First-principles data

4H-Ag in P63/mmc, (0001) surface, 4.7 Å film | DFT-LDA (remark: doubtful: the k-mesh, or the interpolation on it, may be too coarse) | specific surface energy 1.15 J m⁻² [experiment: Ag (Fm-3m): mean surface energy 1.14 J/m² (crystal-vapor)]
W3Mo in Cmmm, (010) surface, 8.9 Å film | GGA-PBE (remark: doubtful: it includes the strain energy of another functional's geometry) | specific surface energy 3.19 J m⁻²
(110) Zn6K2O7 surface in P42/mnm, 7.7 Å film | TPSS (remark: doubtful: it includes the strain energy of another functional's geometry) | specific surface energy 0.90 J m⁻²
(11-20) WHfN2 surface in P-6m2, 8.8 Å film | MACE-MPA-0 (machine-learned potential) | specific surface energy 1.15 J m⁻²
(11-20) SnPb4Se5 surface in R-3m, 4.4 Å film | GGA-PBE | specific surface energy 0.17 J m⁻²
fcc Ca in Fm-3m, (110) surface, 5.8 Å film | GGA-PBE | specific surface energy 0.53 J m⁻²
(001) Te surface in Pm-3m, 9.6 Å film | DFT-LDA (remark: doubtful: it includes the strain energy of another functional's geometry) | specific surface energy 0.28 J m⁻²
RhO2 in P42/mnm, (110) surface, 6.3 Å film | r²SCAN | specific surface energy 1.45 J m⁻²
(10-10) HgS surface in P63mc, 7.2 Å film | GGA-PBEsol | specific surface energy 0.31 J m⁻²
(11-20) ζ-Nb4C3 surface, 4.7 Å film | PET-OMat-S (machine-learned potential) | specific surface energy 2.84 J m⁻²
(110) PdCdO2 surface in Pmna, 7.0 Å film | r²SCAN (remark: doubtful: it includes the strain energy of another functional's geometry) | specific surface energy 1.11 J m⁻²
(100) LiAgS surface in Cmcm, 4.5 Å film | PBE+D3(BJ) (remark: doubtful: it includes the strain energy of another functional's geometry) | specific surface energy 0.56 J m⁻²